Simulation summary

| formula | symmetry | system | method | remark | result | measured |
|---|---|---|---|---|---|---|
| Hf5Te6Se2 | C2/m | - | MACE-MPA-0 (machine-learned potential) | - | aggregate shear-wave velocity V$_S$ 1.445 km/s; Θ$_D$ (elastic) 158.5 K | - |
| tetragonal titanium nickel boride Ti$_2$NiB$_2$ | P4/mbm | substitutional manganese impurity at the nickel site (MnNi), 1 of 8 replaced | mBEEF | doubtful: it includes the strain energy of another functional's geometry | ΔE$_{sub}$ 0.27 eV | - |
| Ag2Sn3GeTe6 | P-1 | - | r2SCAN | - | electronic DOS in a window of about ±0.4 eV centered on the Fermi energy 0.326 states/eV per atom | - |
| Pd2InSb | P21/c | (100) surface, 7.9 Å film | vdW-DF3-opt1 | doubtful | electronic DOS in a window of about ±0.2 eV centered on the Fermi energy 0.456 states/eV per atom | - |
| B2 InRh | - | substitutional manganese impurity at the rhodium site (MnRh), 1 of 16 replaced | r2SCAN | - | electronic DOS in a window of about ±0.4 eV centered on the Fermi energy 0.408 states/eV per atom | - |
| rhombohedral tin sulfide SnS$_2$ | R-3m | two-dimensional (2D) nanosheet, 2 monolayers | HSE12s | - | calculated E$_g$ 2.43 eV | SnS2 (P-3m1): band gap 2.27 eV (monolayer) |
| monoclinic Li$_3$SbNi$_2$O$_6$(0 1 0) surface | C2/m | 13.4 Å thick | HISS | doubtful: it includes the strain energy of another functional's geometry | surface energy per unit area 1.31 J/m2 | - |
| tetragonal Rh8InGaAl6 | I4/mmm, #139 | - | PBEsol | - | volume per atom 13.6 Å³ per atom | - |
| tetragonal strontium gold zinc silicide SrAuZnSi$_2$(1 0 0) surface | I-4m2 | 6.4 Å thick | r2SCAN | - | calculated E$_g$ 0.00 eV | - |
| tetragonal intermetallic TaPt$_2$(0 0 1) surface | I4/mmm | 16.8 Å thick | HSEsol | - | WF 5.61 eV | - |
| 8H-SiC | P6$_3$mc | substitutional palladium impurity at the silicon site (PdSi) (site 1 of 4), doped with 3.12% palladium | HSE06 | doubtful: a hybrid seldom loses a moment, so this one has probably kept a false state from its start | calculated widest band gap in the vicinity of the Fermi level 0.747 eV; cell spin magnetic moment 0.000 μB; largest single-site spin moment (m$_{max}$) 0.000 μB | undoped SiC (8H, P63mc): band gap 2.86 eV (indirect, exciton gap) |
| orthorhombic potassium sodium palladium arsenide KNaPdAs$_2$ | Cmcm | - | WC | - | calculated E$_g$ 0.67 eV | - |